{"compound": "GaVC2", "space_group": "P3m1, trigonal", "method": "PET-OMAD-S (machine-learned potential)", "lowest zone-centre optic mode frequency (negative when imaginary) [1/cm]": 81.52}
{"compound": "AuCuSnBi", "space_group": "P3m1, trigonal", "method": "PET-OMat-S (machine-learned potential)", "lowest zone-centre optic mode frequency (negative when imaginary) [1/cm]": 61.38}
{"compound": "HfMoN2", "space_group": "P-6m2, hexagonal", "method": "DFT (PBEsol)", "lowest zone-centre optic mode frequency (negative when imaginary) [1/cm]": 156.3}
{"compound": "NbMn", "space_group": "Cmmm, orthorhombic", "method": "DFT (PBE)", "lowest zone-centre optic mode frequency (negative when imaginary) [1/cm]": 190.6}
{"compound": "B2NP", "space_group": "P3m1, trigonal", "method": "DFT (PBE)", "lowest zone-centre optic mode frequency (negative when imaginary) [1/cm]": 274.7}
{"compound": "Cd2HgSeTe2", "space_group": "P3m1, trigonal", "method": "Stillinger-Weber (force field)", "lowest zone-centre optic mode frequency (negative when imaginary) [1/cm]": 38.76}
{"compound": "TaW2Mo2", "space_group": "Fmm2", "method": "PET-OMAD-S (machine-learned potential)", "lowest zone-centre optic mode frequency (negative when imaginary) [1/cm]": 75.79}
{"compound": "PtCuAl4", "space_group": "R-3m", "method": "DFT (PBEsol)", "lowest zone-centre optic mode frequency (negative when imaginary) [1/cm]": 93.36}
{"compound": "TiIrO4", "space_group": "Cmmm", "method": "SevenNet-l3i5 (machine-learned potential)", "lowest zone-centre optic mode frequency (negative when imaginary) [1/cm]": 104.1}
{"compound": "CoAg", "space_group": "P-6m2, hexagonal", "method": "DFT (PBEsol)", "lowest zone-centre optic mode frequency (negative when imaginary) [1/cm]": 98.25}
{"compound": "Pt3Au2Cu", "space_group": "C2/m, monoclinic", "method": "EAM (force field)", "lowest zone-centre optic mode frequency (negative when imaginary) [1/cm]": 64.18}
{"compound": "Zr4CAs4", "space_group": "I4/mmm, tetragonal", "method": "DFT (PBEsol)", "lowest zone-centre optic mode frequency (negative when imaginary) [1/cm]": -57.96}
{"compound": "BiSbSeTe2", "space_group": "C2/m, monoclinic", "method": "PET-OMat-S+D3(BJ) (machine-learned potential)", "lowest zone-centre optic mode frequency (negative when imaginary) [1/cm]": 42.44}
{"compound": "WMo2N3", "space_group": "P-6m2, hexagonal", "method": "PET-MAD-S 1.6 (machine-learned potential)", "lowest zone-centre optic mode frequency (negative when imaginary) [1/cm]": 62.50}
{"compound": "Mg2Sn2As3", "space_group": "R3m, rhombohedral", "method": "PET-OMAD-S (machine-learned potential)", "lowest zone-centre optic mode frequency (negative when imaginary) [1/cm]": 38.05}
{"compound": "Al4SiO8", "space_group": "C2/m, monoclinic", "method": "rigid-ion Morse (force field)", "lowest zone-centre optic mode frequency (negative when imaginary) [1/cm]": -90.43}
{"compound": "KLaHf2O6", "space_group": "I-42m", "method": "SevenNet-l3i5 (machine-learned potential)", "lowest zone-centre optic mode frequency (negative when imaginary) [1/cm]": -90.09}
{"compound": "TaNbN2", "space_group": "P-3m1, trigonal", "method": "PET-OMAD-S (machine-learned potential)", "lowest zone-centre optic mode frequency (negative when imaginary) [1/cm]": 148.3}
{"compound": "Al5P2As3", "space_group": "R3m, rhombohedral", "method": "DFT (PBEsol)", "lowest zone-centre optic mode frequency (negative when imaginary) [1/cm]": 53.50}
{"compound": "IrNiSi2", "space_group": "Pmn2_1, orthorhombic", "method": "DFT (PBE)", "lowest zone-centre optic mode frequency (negative when imaginary) [1/cm]": 97.04}
{"compound": "FePtGeSi", "space_group": "P2_1, monoclinic", "method": "MACE-MPA-0 (machine-learned potential)", "lowest zone-centre optic mode frequency (negative when imaginary) [1/cm]": 66.18}
{"compound": "Ga2Al3P2As3", "space_group": "Imm2, orthorhombic", "method": "PET-OMAD-S+D3(BJ) (machine-learned potential)", "lowest zone-centre optic mode frequency (negative when imaginary) [1/cm]": 64.13}
{"compound": "CeNiAs", "space_group": "P6_3/mmc, hexagonal", "method": "SevenNet-0 (machine-learned potential)", "lowest zone-centre optic mode frequency (negative when imaginary) [1/cm]": 16.02}
{"compound": "NbWSi4", "space_group": "Cmmm, orthorhombic", "method": "DFT (PBE)", "lowest zone-centre optic mode frequency (negative when imaginary) [1/cm]": 161.9}
{"compound": "NbVC", "space_group": "P2_1/m, monoclinic", "method": "SevenNet-0 (machine-learned potential)", "lowest zone-centre optic mode frequency (negative when imaginary) [1/cm]": 154.5}
{"compound": "Si3C2Ge", "space_group": "I-4m2, tetragonal", "method": "PET-OMAD-S (machine-learned potential)", "lowest zone-centre optic mode frequency (negative when imaginary) [1/cm]": 144.7}
{"compound": "MnPdTe2", "space_group": "P-3m1, trigonal", "method": "DFT (PBEsol)", "lowest zone-centre optic mode frequency (negative when imaginary) [1/cm]": 77.48}
{"compound": "ZrTiGeSi3", "space_group": "C2", "method": "PET-MAD-S 1.6 (machine-learned potential)", "lowest zone-centre optic mode frequency (negative when imaginary) [1/cm]": 114.2}
{"compound": "PdNiGe", "space_group": "Pmn2_1, orthorhombic", "method": "DFT (PBEsol)", "lowest zone-centre optic mode frequency (negative when imaginary) [1/cm]": 57.77}
{"compound": "BeGeAs2", "space_group": "P3m1", "method": "PET-MAD-S 1.6 (machine-learned potential)", "lowest zone-centre optic mode frequency (negative when imaginary) [1/cm]": 71.51}
{"compound": "Zn4SSeTe2", "space_group": "Cm", "method": "SevenNet-l3i5 (machine-learned potential)", "lowest zone-centre optic mode frequency (negative when imaginary) [1/cm]": 43.95}
{"compound": "InAlCTe", "space_group": "R3m", "method": "MACE-MPA-0 (machine-learned potential)", "remark": "doubtful: it relaxed to a cell whose proportions differ from the given one's by over 8%", "lowest zone-centre optic mode frequency (negative when imaginary) [1/cm]": 65.27}